Computed values

When the (0 1 0) face of BiSbSe<sub>3</sub> in Cc (7.5 Å film) is calculated with PBE, the electron affinity is 3.81 eV.
When the (10-10) face of wurtzite indium(III) phosphide (3.6 Å film) is calculated with revPBE+D3(BJ), the electron affinity is 3.26 eV. When InP (cubic, F-43m) is measured, the electron affinity is 4.4 eV.
We ran LDA on the (0 1 0) face of GeSi<sub>2</sub>N<sub>4</sub> in P2<sub>1</sub>/m (7.4 Å film) and found that its electron affinity is 5.11 eV.
We ran LDA on the (11-20) face of BAlAsSb in P3m1 (5.6 Å film) and found that its electron affinity is 4.23 eV.
When the (0 0 1) face of B1 aluminium nitride (10.1 Å film) is calculated with r2SCAN, the electron affinity is 1.11 eV. Experiment gives AlN (P63mc) an electron affinity of 1.9 eV.
We ran PBE+D4 on the (11-20) face of wurtzite indium(III) nitride in P6<sub>3</sub>mc (3.5 Å film) and found that its electron affinity is 4.35 eV. When InN (P63mc) is measured, the electron affinity is 5.8 eV (approximate value).
When a sheet of LiCuBr<sub>2</sub> in P-4m2 (4 layers) is calculated with PBE+D3(BJ)+SOC, the electron affinity is 3.47 eV.
We ran AM05 on a sheet of 2H-WSSe (2 layers) (remark: doubtful) and found that its electron affinity is 4.61 eV.
When a sheet of SnSSe in P21/m (2 layers) is calculated with r2SCAN+D3(BJ), the electron affinity is 5.22 eV.
When the (11-20) surface of R8 Ge in R-3 (7.5 Å film, hydrogen-capped) is calculated with PBE, the electron affinity is 3.69 eV.
When a sheet of ordered W<sub>0.5</sub>Mo<sub>0.5</sub>O<sub>3</sub> in Pmc2<sub>1</sub> (3 layers) is calculated with HSE06@PBE (remark: doubtful), the electron affinity is 8.07 eV.
We ran r2SCAN on the (11-20) face of wurtzite Si<sub>0.5</sub>Ge<sub>0.5</sub> in P6<sub>3</sub>mc (5.9 Å film, hydrogen-capped) and found that its electron affinity is 2.82 eV.
We ran HSE06 on a sheet of BiSbSTe<sub>2</sub> and found that its electron affinity is 4.21 eV.
When a sheet of ordered InSe<sub>0.5</sub>S<sub>0.5</sub> in R3m (3 layers) is calculated with r2SCAN+D3(BJ) (remark: doubtful), the electron affinity is 4.85 eV.
When the (1 0 0) face of Si<sub>2</sub>CGe in Pmn2<sub>1</sub> (6.7 Å film) is calculated with PBEsol, the electron affinity is 4.55 eV.
We ran PBE on the (1 1 0) face of NaCl-type cadmium(II) selenide (8.0 Å film) and found that its electron affinity is 4.95 eV. In experiments on CdSe (P63mc), the electron affinity is 4.95 eV (approximate value).
When the (1 0 0) face of hafnium dioxide in P4<sub>2</sub>/nmc (5.4 Å film) is calculated with LDA, the electron affinity is 2.43 eV. In the lab, HfO2 (phase not stated) shows an electron affinity of 2.7 eV.
When the (11-20) surface of Zn3SSe2 in P3m1 (8.0 Å film) is calculated with LDA, the electron affinity is 4.02 eV.
We ran revPBE+D3(BJ) on the (0 0 1) face of ordered Ge<sub>0.5</sub>Si<sub>0.5</sub>O<sub>2</sub> in P2<sub>1</sub>/c (9.4 Å film) and found that its electron affinity is 4.43 eV.
When the (1 0 0) face of strontium magnesium tungstate in I4/m (11.1 Å film) is calculated with PBEsol, the electron affinity is 3.59 eV.
We ran HSE06 on the (010) surface of HfSnO4 in Cmmm (10.4 Å film) and found that its electron affinity is 5.27 eV.
We ran PBEsol+D3(BJ) on a sheet of bismuth(III) telluride in R-3m (3 layers) and found that its electron affinity is 4.39 eV. Experiment gives Bi2Te3 (R-3m) an electron affinity of 5.2 eV.
When the (11-20) face of MgSnAs<sub>2</sub> in R3m (4.3 Å film) is calculated with RPBE, the electron affinity is 3.94 eV.
When a sheet of ordered MoTe<sub>1.25</sub>Se<sub>0.75</sub> is calculated with PBEsol (remark: doubtful), the electron affinity is 3.92 eV.